{"compound": "amorphous Si3N4 surface with 4.3 NH2 nm⁻² and 4.3 NH nm⁻²", "system": "reaction N-H* + SiH2(NEt2)2 → N-SiH(NEt2)2* + H2 (SiH2(NEt2)2 = bis(diethylamino)silane), 2.33 nm² surface unit cell, gas-phase pressure of 10 Pa", "method": "transition-state theory on optB88-vdW//r2SCAN+rVV10", "remark": "r2SCAN+rVV10 missed its lab check on sticking probabilities; its edge-sharing tetrahedra may be unusually reactive; one patch of a glass that a learned potential made; the slab has a lower form; with estimated vibrations", "log10 of the surface reaction rate constant relative to the adsorbed state, k in s⁻¹, T = 250 °C": -2.1}
{"compound": "clean Ru(0001)", "system": "trichloro(propyl)silane adsorbed, surface cell area 1.01 nm²", "method": "optB88-vdW//r2SCAN+rVV10", "remark": "not checked against measurements", "molecular ΔE_ads (negative for binding) [eV]": -0.91}
{"compound": "reaction CHFClBr(g) + e⁻ → CHClBr⁺(g) + F⁻(g) + e⁻", "method": "ωB97M-V//ωB97X-D3(BJ)", "remark": "not checked against measurements", "0 K thermochemical threshold energy [eV]": 9.43}
{"compound": "clean CuO(111) surface", "system": "reaction Cu* + NbF5(g) → [1 Nb in Cu's place, with 3 F adsorbed]* + CuF2(g) at a top Cu atom (originally bonded to 3 O), 1.39 nm² supercell", "method": "rev-vdW-DF2//r2SCAN+rVV10", "remark": "not checked against measurements; its electronic state is in doubt; r2SCAN+rVV10 distorts this crystal's cell", "ΔE_conv [eV]": 1.91}
{"compound": "RuAl (CsCl prototype) with Ru replaced by Al at the asymmetric Σ27 (1 -4 1)//(-11 -4 5) 35.4° grain boundary", "system": "most favorable arrangement found at an antisite density of 7.06 nm⁻²", "method": "r2SCAN + Landauer transport", "remark": "this method missed its lab check on pure metals' clean boundaries; a lower structure may exist; may depend on the cell's size; may not be converged", "area-specific resistance [fΩ m²]": 2.86, "mean electron reflection probability for incidence from the (1 -4 1) grain [%]": 78.8, "mean electron reflection probability for incidence from the (-11 -4 5) grain [%]": 79.6, "Landauer conductance per unit cross-sectional area [×10¹⁵ S/m²]": 0.2773}
{"compound": "gaseous Fe(dmae)2", "system": "dmae: 2-dimethylaminoethoxo", "method": "ωB97M-V//PBE0-D3(BJ)", "remark": "a ground state's spin is unsure", "ground-spin-state multiplicity": 5}
{"compound": "perovskite CaTiO3 with 1 Al_Ti and 1 Ta_Ti substitutions in 8 formula units", "system": "lowest-energy configuration found, zero stress, space group P-1, pseudocubic axes with a ≤ b ≤ c", "method": "PBEsol", "remark": "the same calculation in PBEsol on the r2SCAN+rVV10 structure missed its lab check", "electronic contribution to the permittivity along a": 5.78, "high-frequency dielectric constant along b": 5.81, "ε_∞ along c": 5.80}
{"compound": "gas-phase dissociative electron attachment e⁻ + ZrCpBr2 → ZrCpBr + Br⁻", "method": "PBE0-D3(BJ)//ωB97X-D3(BJ)", "remark": "not checked against measurements", "0 K thermochemical threshold energy [eV]": 1.16}